Simulation summary

gaseous [Mg(NEt2)2]2 / PBE0-D3(BJ) / magnitude of the dipole moment: 0.47 D / orbital energy of the HOMO: -4.99 eV / computed E_gap (HOMO-LUMO): 4.67 eV / zero-point vibrational energy: 1455.9 kJ mol⁻¹ / standard-state entropy at 298 K: 815 J/(mol K) / harmonic frequency of the mode with the highest IR intensity: 2911 cm-1
amorphous InGaZnO₄ with a low mass density of 4.75 g cm⁻³, O atom (bonded to 1 In and 3 Zn; 3.88 Å from the defect) at an O vacancy (charge +2; the missing O was bonded to 2 In and 2 Zn; nearest metals Zn at 1.9 Å, Zn at 2.3 Å, In at 2.3 Å, In at 3.0 Å and Zn at 3.3 Å) / r²SCAN (remark: such values missed their lab check; a learned potential made the glass; the structure isn't a minimum in HSE06; includes a lasting rearrangement of the glass) / C_Q (e²qQ/h) of ¹⁷O: 2.83 MHz / quadrupole asymmetry parameter η: 0.62
hydroxylated m-ZrO₂(-111) with 4.5 bridging OH/nm², reaction C5H7O2* + H2O → Hacac + OH* at a full inhibitor layer of acetylacetone (enol) (bound by Hacac + OH* → C5H7O2* + H2O; 3.0 per nm²), surface cell area 1.33 nm², p = 10 Pa / transition-state theory on HSE06-D3(BJ)//r2SCAN+rVV10 (remark: r2SCAN+rVV10 missed its lab check on layers' densities and losses; an upper limit; the loss may only thin the layer) / log10 of the net rate per site in s⁻¹ at 150 °C, ignoring competing reactions: -10.5 / log10 of the net rate per site in s⁻¹ at 250 °C, ignoring competing reactions: -8.5 / log10 of the net rate per site in s⁻¹ at 350 °C, ignoring competing reactions: -7.1 / log10 of the net rate per site in s⁻¹ at 450 °C, ignoring competing reactions: -6.0
bcc Mo(110) / about 7 Å of melt-quenched MoO2 / bcc W(110) junction, the lowest in energy of 3 small samples, listed from the bottom up, strained by up to 0.3%, close-packed rows parallel / r²SCAN (remark: a learned potential made the glass; the film has reacted with the leads) / mean net atomic charge of interlayer O (Bader analysis): -1.13 e / mean net atomic charge of interlayer Mo (Bader analysis): 1.57 e
polar Pca2_1 Hf₀.₅Zr₀.₅O₂(001) slab between the (110) faces of two rhodium electrodes shorted together, 8 cation planes thick, ordered alloy, fcc Rh strained to fit the film, abrupt single-domain model, polarization counted from cubic fluorite, polarized from bottom to top, with one O vacancy in the outermost layer at the top interface, one per 79 Å², neutral cell / r2SCAN+rVV10 (remark: not checked against measurements) / post-relaxation distance from the vacant lattice site to the closest Zr: 2.10 angstrom / post-relaxation distance from the vacant lattice site to the closest Rh: 2.19 angstrom / post-relaxation distance from the vacant lattice site to the closest O: 1.92 angstrom / post-relaxation distance from the vacant lattice site to the closest Hf: 1.72 angstrom
gas-phase reaction Al(SH)3 → Al(SH)2 + SH / a collision-limit estimate on r2SCAN-D4//PBE0-D3(BJ) (remark: not checked against measurements) / log10(k∞,max/s⁻¹) at 200 °C: -23.4 / log10(k∞,max/s⁻¹) at 300 °C: -16.2 / log10(k∞,max/s⁻¹) at 400 °C: -11.2
gaseous Zn(O2CH), name: (formato)zinc / ωB97M-V//ωB97X-D3(BJ) / Zn 4s weight in the excess-electron MO of the rearranged anion: 71 % / O 2p weight in the excess-electron MO of the rearranged anion: 17 % / portion of the attached electron's MO in the rearranged anion not spanned by the occupied free-atom shells: 8 % / RMS radius of the excess-electron orbital in the rearranged anion: 2.0 angstrom
outdiffusion of hydrogen at the IrSi(011) surface with Si termination, axes b < a < c, 1.3 H atoms/nm², from its most stable site 2.15 to 4.3 Å deep to that up to 2.15 Å deep / RPBE on rescaled rev-vdW-DF2 geometries (remark: not checked against measurements; a whole plane shifted sideways, so it may depend on the slab's size) / ZPE-uncorrected overall barrier: 0.33 eV